First-principles data

MgHg2Zn2Te5 (space group R3m, #160)
functional: r2SCAN
energy of formation: -0.49 eV/atom